DFT results

Within MACE-MPA-0 (machine-learned potential), WSi₄C₅ (#160) is found to have an elastic stiffness constant C44 of 110.9 GPa, a Poisson's ratio from the Hill-averaged bulk and shear moduli of 0.241, a longitudinal sound velocity vl (polycrystalline) of 8.396 km/s, a S-wave velocity of the polycrystalline material of 4.906 km/s and a Debye temperature derived from elastic moduli of 730.1 K.
CrMo2Mn6Si3 (C2/m) was studied in HSE06, where its formation enthalpy equals 0.6 eV/atom.
Within r2SCAN, Ta5Zn3 (I4/mcm) (remark: doubtful: the average over energy may be far from the value at the Fermi level itself, and can even change the other way) is found to have a mean density of states in a window of roughly ±0.4 eV centred on EF of 0.661 states/eV per atom.
Within HSE06+D3, C4Cl3CoO4Pb (R3) (on the lattice of C4Cl3CoO4Ge) is found to have a computed band gap Eg of 3.5 eV.
C22H24S4 (P-1) was studied in rVV10 (remark: doubtful: the cell isn't fully relaxed), where its formation enthalpy equals -0.1 eV/atom.
Within MS-PBEl, SrMg₂Zn₂ (#139) is found to have a mean density of states in a window of roughly ±0.2 eV centred on EF of 0.582 states/eV per atom.
Within v2-sregTM, Ta₄Co₃ (#191) is found to have a mean density of states in a window of roughly ±0.2 eV centred on EF of 0.944 states/eV per atom.
Within MACE-MPA-0+D3(BJ) (machine-learned potential), CdHg2Zn2S5 (R3m) is found to have an elastic stiffness constant C44 of 13.82 GPa, a Poisson's ratio from the Hill-averaged bulk and shear moduli of 0.374, a longitudinal sound velocity vl (polycrystalline) of 3.849 km/s, a S-wave velocity of the polycrystalline material of 1.729 km/s and a Debye temperature derived from elastic moduli of 203.7 K.
Within r2SCAN-L, PtNi₄Zn (#65) (ferromagnetic (001) planes stacked antiferromagnetically) (remark: doubtful: it includes the strain energy of another functional's geometry) is found to have an energy with respect to the ferromagnetically initialized state of 32.64 meV per Ni atom.
Ba₂SnTe₅ (#8) was studied in AM05, where its computed band gap Eg equals 0.0 eV.
Within r2SCAN+rVV10, W2Mo2Se3Te5 (Cm) (at 2 GPa) is found to have a maximum first-shell bond length around molybdenum of 2.710 angstrom and a volumetric change of -4.353 %.
iron digermanide (FeGe₂) (#136) was studied in PBEsol, where its G_Hill equals 63.80 GPa, its modulus of elasticity (Hill average) equals 164.6 GPa, its energy per atom referenced to the I4/mcm structure equals 52.41 meV per atom and its Poisson's ratio from the Hill-averaged bulk and shear moduli equals 0.290.
Within HSE06, InAl₅SbAs₅ (#156) is found to have a computed lowest direct bandgap of 1.345 eV and an optical transition energy (median) of 5.025 eV.
Within SCAN+rVV10, AmAs (#166) (remark: not the ground state; doubtful: it includes the strain energy of another functional's geometry) is found to have a formation enthalpy of -1.2 eV/atom.
Within PBEsol, NbNiAs (#189) (remark: without LO-TO splitting) is found to have a top zone-centre optical mode of 294 1/cm.
TaCo (#221) ((001) biaxial strain, ε = -2%) was studied in LDA (remark: not the ground state), where its net magnetization equals 0.0 μ_B/atom.
ordered Si₀.₅Sn₀.₅ (#225) was studied in PBEsol, where its mean atomic volume equals 22 Å³ per atom.
BC₂V₆ (#148) (under biaxial strain of +1% in the (0001) plane, other dimensions fixed) was studied in PBEsol, where its mean density of states in a window of roughly ±0.2 eV centred on EF equals 0.873 states/eV per atom, its elastic strain energy equals 3.300 meV per atom and its average in-plane normal stress (+ tensile, − compressive) equals 5.268 GPa.
LaIrInGa4 (P4/mmm) was studied in SG4, where its mean density of states in a window of roughly ±0.2 eV centred on EF equals 0.323 states/eV per atom.
Ge₂ZrSnO₆ (#6) was studied in PBEsol, where its crystallographic density Dx equals 5.467 g cm⁻³, its mean nearest-neighbour distance equals 1.954 angstrom, its a-axis lattice constant equals 4.158 angstrom, its cell length b equals 3.985 angstrom, its cell length c equals 8.277 angstrom and its β angle of the conventional unit cell equals 92.04 deg.
Within r2SCAN+D3(BJ), ordered MoS₀.₅Se₁.₅ (#156) (under biaxial strain of +3% in the (0001) plane, other dimensions fixed) is found to have a mean nearest-neighbour distance of 2.510 angstrom, a shortest bond length from Mo to its first coordination sphere of 2.444 angstrom and a maximum first-shell bond length around molybdenum of 2.550 angstrom.
ordered In₀.₇₅Ga₀.₂₅Te₀.₂₅S₀.₇₅ (#6) ((001) biaxial strain, ε = -0.5%) was studied in r2SCAN, where its maximum first-shell bond length around gallium equals 2.703 angstrom and its εzz (z normal to the (001) plane) equals 0.185 %.
Within PBEsol+D3(BJ), RbKCdO2 (I4mm) (+3% biaxial strain in the (001) plane) is found to have an electron effective mass m* of 0.66 m0.
Within r2SCAN+D3(BJ), C₁₂H₈AgN₅O₃ (#5) (under 1.5 GPa pressure) (remark: doubtful) is found to have a hole effective mass (harmonic mean over directions) of 3.971 m0.
Within PBEsol, La2CoPtC (P4/mmm) is found to have a mean density of states in a window of roughly ±0.2 eV centred on EF of 0.518 states/eV per atom, a G_Hill of 39.10 GPa, a modulus of elasticity (Hill average) of 105.2 GPa, an elastic stiffness constant C11 of 188.2 GPa, an elastic stiffness constant C12 of 74.57 GPa and an elastic stiffness constant C13 of 46.60 GPa.
Co₃Ge (#225) was studied in GAM, where its computed band gap Eg equals 0.0 eV.
Au15AgSn4 (P4/mmm) (on the lattice of Pd15AgSn4) was studied in r2SCAN, where its mean density of states in a window of roughly ±0.4 eV centred on EF equals 0.298 states/eV per atom.
Ti₃Si₄C₇ (#160) ((0001) biaxial strain, ε = +1.6%) was studied in r2SCAN (remark: doubtful), where its electron effective mass m* equals 0.83 m0.
Within r2SCAN+D3(BJ)-ATM, orthoenstatite-type magnesium metagermanate ((001) biaxial strain, ε = -2.25%) is found to have a hole effective mass (harmonic mean over directions) of 6.471 m0, an elastic strain energy of 8.357 meV per atom and an average in-plane normal stress (+ tensile, − compressive) of -5.399 GPa.
Within PBEsol, Li2HCl (R-3m) (+3% biaxial strain in the (0001) plane) is found to have an εzz (z normal to the (0001) plane) of -1.215 %.
Within RPA@r2SCAN, VPt₄Si₅ (#156) is found to have a formation enthalpy of -0.4 eV/atom.
Within vdW-DF-cx, GaSb2Se (R3m) is found to have a mean density of states in a window of roughly ±0.2 eV centred on EF of 0.435 states/eV per atom and an average band velocity magnitude at EF of 6.205 10⁵ m/s.